[r2SCAN+rVV10 shifted to the HSE06 gap] Pb2Cs3Cl7 (#139): n∞ = 1.84, clamped-ion dielectric permittivity ε(∞) = 3.39, real refractive index (589 nm) = 1.92, Δn (long-wavelength limit) = 0.025, 589 nm birefringence = 0.050, Abbe number Vd = 13
[r2SCAN+rVV10 shifted to the HSE06 gap] C2H14B2N2 (P21/c): n∞ = 1.54, clamped-ion dielectric permittivity ε(∞) = 2.37, real refractive index (589 nm) = 1.55, Δn (long-wavelength limit) = 0.021, 589 nm birefringence = 0.022, Abbe number Vd = 62
[r2SCAN+rVV10 shifted to the HSE06 gap] C11H12O4 (#2): n∞ = 1.70, clamped-ion dielectric permittivity ε(∞) = 2.88, real refractive index (589 nm) = 1.73, Δn (long-wavelength limit) = 0.259, 589 nm birefringence = 0.295, Abbe number Vd = 25
[r2SCAN shifted to the HSE06 gap] Pu2CuRbS4 (#63): n∞ = 2.58, clamped-ion dielectric permittivity ε(∞) = 6.68, real refractive index (589 nm) = 2.80, Δn (long-wavelength limit) = 0.189, 589 nm birefringence = 0.602, direct absorption onset at α = 1 μm⁻¹ = 1.54 eV
[r2SCAN+U shifted to the HSE06 gap] WCoGdNaO6 (#4): n∞ = 2.14, clamped-ion dielectric permittivity ε(∞) = 4.59, real refractive index (589 nm) = 2.21, Δn (long-wavelength limit) = 0.059, 589 nm birefringence = 0.073, Abbe number Vd = 22
[r2SCAN shifted to the HSE06 gap] Cu2Tl3O4 (#15): n∞ = 3.14, clamped-ion dielectric permittivity ε(∞) = 9.83, real refractive index (589 nm) = 3.05, Δn (long-wavelength limit) = 0.421, 589 nm birefringence = 0.691, direct absorption onset at α = 1 μm⁻¹ = 1.09 eV
[r2SCAN+rVV10 shifted to the HSE06 gap] C15H10BrClO3S (#2): n∞ = 1.83, clamped-ion dielectric permittivity ε(∞) = 3.36, real refractive index (589 nm) = 1.89, Δn (long-wavelength limit) = 0.257, 589 nm birefringence = 0.293, Abbe number Vd = 19
[r2SCAN shifted to the HSE06 gap] UPbO4 (#15): n∞ = 2.20, clamped-ion dielectric permittivity ε(∞) = 4.85, real refractive index (589 nm) = 2.28, Δn (long-wavelength limit) = 0.156, 589 nm birefringence = 0.163, Abbe number Vd = 22
[r2SCAN+rVV10 shifted to the HSE06 gap] C7H8BBrO3 (P-1): n∞ = 1.74, clamped-ion dielectric permittivity ε(∞) = 3.03, real refractive index (589 nm) = 1.78, Δn (long-wavelength limit) = 0.393, 589 nm birefringence = 0.437, Abbe number Vd = 23
[r2SCAN+rVV10 shifted to the HSE06 gap] SnN2Se2 (C2/m): n∞ = 2.43, clamped-ion dielectric permittivity ε(∞) = 5.90, real refractive index (589 nm) = 2.68, Δn (long-wavelength limit) = 0.278, 589 nm birefringence = 0.453, direct absorption onset at α = 1 μm⁻¹ = 2.03 eV
[r2SCAN shifted to the HSE06 gap] ordered Mg0.25Cd0.75O (#65): n∞ = 2.13, clamped-ion dielectric permittivity ε(∞) = 4.54, real refractive index (589 nm) = 2.24, Δn (long-wavelength limit) = 0.022, 589 nm birefringence = 0.026, direct absorption onset at α = 1 μm⁻¹ = 2.85 eV
[r2SCAN+rVV10 shifted to the HSE06 gap] orthorhombic CuGeO3 (Pmma): n∞ = 1.89, clamped-ion dielectric permittivity ε(∞) = 3.58, real refractive index (589 nm) = 1.94, Δn (long-wavelength limit) = 0.156, 589 nm birefringence = 0.182, Abbe number Vd = 24; vs experiment: electronic permittivity = 3 (along y)